First-principles data

Compound, Symmetry, Case, Theory, Remark, Result
(CH₃)₃CNH₂ on the (321) surface of molybdenum, -, -, rev-vdW-DF2, -, shortest bond from adsorbate N to surface Mo 2.29 Å; C-C bond length within the adsorbate 1.53 Å; C-N bond length within the adsorbate 1.50 Å
gas-phase reaction SiH3(NHMe) → SiH4 + HN=CH2, -, -, PBE0-D3(BJ), not checked against measurements, reaction enthalpy at 298 K 160.0 kJ/mol; reaction entropy at 298 K and 1 bar 126 J/(mol K)
"loss of a C atom from CH₂CC* to the Al-terminated Al₃Ti(110) surface, leaving CH₂C* + C*", -, -, optB88-vdW//rev-vdW-DF2, not checked against measurements, reaction energy (each species adsorbed separately) 0.41 eV
monoclinic hafnium oxide, #14, "diffusion of interstitial Ag, path: the lowest for long-range travel, charge +1", DFT-r2SCAN, a rival form or path lies close; not checked against measurements, migration volume (positive if pressure raises the barrier) 6.1 Å³; slope of the migration barrier with tensile biaxial strain in the (001) plane -124 meV/%; slope of the migration barrier with tensile strain under uniaxial stress along [100] -36 meV/%
Si(001)-2×1 with H background coverage around the reaction site and one Sb surface atom at the nearest like site not bonded to that site, -, "reaction Si2H6(g) → SiH3* + SiH3* (dissociative adsorption) at the two atoms of one dimer (bare Si and bare Si), no H bonded to Sb, surface unit cell of 2.36 nm²", RPBE//r2SCAN+rVV10, r2SCAN+rVV10 missed its lab check on barriers, activation barrier (from the adsorbed state) 0.53 eV; transition-state energy (relative to the separated reactants) 0.65 eV; reverse barrier 2.54 eV; overall barrier (largest rise from any state to a later one) 0.65 eV
CCHCHCHC adsorbed on Pt(111), -, -, optB88-vdW//rev-vdW-DF2, the same calculation in rev-vdW-DF2 missed its lab check, formation energy (against CH4(g) and H2(g)) 5.03 eV
polar orthorhombic (Pca21) ZrO₂ with Sr on 3.12% of the cation sites and compensating vacancies on 1.56% of the O sites, -, "zero stress, single Zr₃₁SrO₆₃ SQS cell, homogeneous polarization switching with polar and spacer layers interchanged", DFT-r2SCAN, not checked against measurements, "switching barrier 42.1 meV per formula unit; energy of the reversed state relative to the start, with the dopants left in place 19.7 meV per formula unit; spontaneous polarization (half the charge switched along c) 46.5 μC/cm²"
0.25 ML O(hcp)/Ru(0001)-(2×2), -, "surface O atom (bonded to 3 Ru, and to Al of the adsorbate; 0.1 Å above the adsorbate-free surface's top heavy atom) beside intact adsorbed AlMe3, surface concentration Γ = 0.99 nm⁻²", RPBE ΔSCF on r2SCAN+rVV10 geometries, "its lab check passed, but had no case like this; partly dissociated, with a bond stretched by over 18%; at best metastable, as a reacted form is lower", "core-level O 1s binding energy (from the Fermi level, calibrated to one measured line) 530.73 eV"
intermediate of the gas-phase ligand exchange InCp + AlH3 → InH + AlH2Cp, -, "singlet, with both the reactant and the product bonds", ωB97X-D3(BJ), -, In-C distance (bond that the reaction breaks) 2.89 Å; In-C Mayer bond order (bond that the reaction breaks) 0.32; Al-H distance (bond that the reaction breaks) 1.66 Å; Al-H Mayer bond order (bond that the reaction breaks) 0.69; In-H distance (bond that the reaction forms) 2.16 Å; In-H Mayer bond order (bond that the reaction forms) 0.27
vacant O site in amorphous In–Zn oxide (In:Zn = 1:1), -, averaged over O sites coordinated by 4 In, DFT-r2SCAN, a learned potential made the glass; not checked against measurements, energy relative to the average O site (charge +2) -0.06 eV
CH₂CHO* → CH₂CO* + H* on Cu(111), -, -, rev-vdW-DF2, -, C-H distance in the transition state (breaking bond) 1.84 Å; magnitude of the transition state's imaginary frequency (rigid slab) 590 cm-1; net Bader charge on the adsorbate in the transition state -0.36 e; zero-point correction to the forward barrier -0.21 eV
RhCl(PF₃)₂* → Rh(PF₃)₂* + Cl* on Rh(111), -, -, harmonic transition-state theory on optB88-vdW//rev-vdW-DF2, the same calculation in rev-vdW-DF2 missed its lab check on barriers; it probably has a faster way to split, "log10 of the forward rate constant in s⁻¹ (200 °C) 12.3; log10 of the forward rate constant in s⁻¹ (300 °C) 12.5; log10 of the forward rate constant in s⁻¹ (400 °C) 12.5; log10 of the backward rate constant in s⁻¹ (300 °C, per site at unit coverages) 11.8; log10 of the reaction probability per collision from the gas (300 °C) 0.0"